Computed values

## orthorhombic TiWO5 in Pmn21, No. 31, (1 0 0)-oriented surface, 3.8 Å film
DFT (r2SCAN) results
conduction band minimum below the vacuum level: 4.12 eV

## monoclinic AuAlAsBr in Cc, No. 9
PET-OMat-S (machine-learned potential) results
heat of formation: -0.43 eV/atom

## cubic CsRbSnCl6 in F-43m, No. 216
MS2 results
remark: doubtful: it includes the strain energy of another functional's geometry
ΔH_mix relative to Rb2SnCl6 (Fm-3m) and Cs2SnCl6 (Fm-3m): 2.180 meV/atom

## InGaAlN3 in P21
DFT (PBEsol) results
mean atomic volume: 12.2 A^3/atom

## InGaS3 in R32
DFT (PBEsol) results
mean atomic volume: 19.9 A^3/atom

## layered perovskite Sr2VO4, neutral vanadium interstitial, 35-atom cell
DFT (PBEsol) results
max. displacement of host atoms: 0.370 Å

## orthorhombic FeCoNi2 in Pmm2, No. 25, (1 1 0)-oriented surface, 8.1 Å film
DFT (PBE) results
magnetic moment: 1.44 μB per atom

## fcc nickel, (0 0 1)-oriented surface, 5.3 Å film
DFT (r2SCAN) results
work function φ: 4.96 eV
measured: work function 5.22 eV ((001) face)

## hexagonal TaW2N3 in P-6m2, No. 187, neutral nitrogen vacancy (next to 6 W), 24-atom cell
DFT (PBE) results
N(E) within ~0.4 eV of E_F: 0.293 states/eV per atom

## orthorhombic magnesium orthostannate in Pbam, No. 55, (1 0 0)-oriented surface, 7.8 Å film
revTPSS results
conduction band minimum below the vacuum level: 4.57 eV

## rhombohedral Pb4SnS5 in R-3m, No. 166, (11-20)-oriented surface, 8.4 Å film
PET-OMat-S (machine-learned potential) results
surface energy γ: 0.22 J/m²

## MgPb in Pmma, (100) surface, 13.3 Å film
DFT (PBEsol) results
surface energy γ: 0.47 J/m²

## cubic Cu7Ni in Fm-3m, No. 225, neutral nickel on the copper site (next to 12 Cu), 32-atom cell
DFT (PBEsol) results
average outward displacement of the defect's nearest neighbors: -0.011 Å
max. displacement of host atoms: 0.011 Å

## C40 NbSi2 in P6422, (0001) surface, 4.4 Å film
DFT (r2SCAN) results
work function φ: 4.35 eV
measured: NbSi2 (P6222): work function 4.19 eV (298 K)

## D022-TiGa3 in I4/mmm, No. 139
DFT-LDA results
N(E) within ~0.2 eV of E_F: 0.359 states/eV per atom
⟨v_F⟩: 5.516 10⁵ m/s

## hexagonal Ti3Se4 in P63/m, No. 176, (0001)-oriented surface, 7.1 Å film
DFT (PBE) results
⟨d_NN⟩: 2.477 Å
extent of the slab's atomic coordinates along the surface normal: 6.247 Å
minimum nearest-neighbour distance: 2.440 Å

## tetragonal MgCu2ZrC2 in P4/mmm, No. 123, neutral copper vacancy, 24-atom cell
revTPSS results
N(E) within ~0.4 eV of E_F: 0.475 states/eV per atom

## monoclinic TlBiSSe in C2/m, No. 12, (1 0 0)-oriented surface, 22.6 Å film
rev-vdW-DF2 results
conduction band minimum below the vacuum level: 3.72 eV

## trigonal NbSn2S4Se2 in P3m1, No. 156
optB88-vdW results
N(E) within ~0.4 eV of E_F: 0.262 states/eV per atom

## zincblende gallium antimonide
DFT (r2SCAN) results
maximum phonon frequency at Γ (simulation cell): 221.9 1/cm

## monoclinic Ga3Al5N8 in Cm, No. 8, carbon on the nitrogen site (site 4 of 8), 12.5% C
DFT-LDA results
theoretical largest eigenvalue gap in the neighborhood of the Fermi level: 2.121 eV
theoretical ε(lowest unoccupied) − ε(highest occupied): 0.000 eV

## rhombohedral AlCu in R-3m, No. 166, (10-11)-oriented surface, 4.8 Å film
MACE-MPA-0 (machine-learned potential) results
surface energy γ: 0.94 J/m²

## hcp osmium
DFT (PBEsol) results
remark: doubtful
N(E) within ~0.4 eV of E_F: 0.562 states/eV per atom

## 1T-TiSe2 in P-3m1, sheet, 1 layer
PBE+D3(BJ) results
cleaving energy: 0.57 J/m²

## orthorhombic nickel germanide, (0 0 1)-oriented surface, 11.5 Å film
DFT (PBEsol) results
surface energy γ: 1.69 J/m²

## monoclinic SnHgSe2 in Cm, No. 8, isolated sheet, 1 layer
r²SCAN+D3(BJ) results
ionization potential (IP): 5.82 eV

## Ga2TeSe, sheet
DFT (PBEsol) results
remark: doubtful
conduction band minimum below the vacuum level: 4.18 eV

## trigonal strontium cerate in P3m1, No. 156, (11-20)-oriented surface, 9.6 Å film
hybrid DFT (HSE06) results
theoretical minimum direct band gap: 3.581 eV

## rocksalt lanthanum arsenide in Fm-3m, No. 225
revPBE results
remark: doubtful
N(E) within ~0.2 eV of E_F: 0.114 states/eV per atom

## trigonal HfZr2S6 in P-3m1, No. 164, (11-20)-oriented surface, 9.3 Å film
DFT (PBE) results
ionization potential (IP): 5.07 eV

## Mg7Ti in P-6m2, Ag substituting for Mg (site 1 of 3), 1 in 21
DFT (PBE) results
lattice parameter along the a axis: 6.324 Å
c: 4.985 Å
average distance from the dopant site to its 12 nearest neighbors: 3.088 Å
per-atom volume change ΔV/V_0: -1.725 %

## CdZnSSe in P3m1, (11-20) surface, 4.1 Å film
DFT-LDA results
remark: doubtful: it includes the strain energy of another functional's geometry
surface energy γ: 0.32 J/m²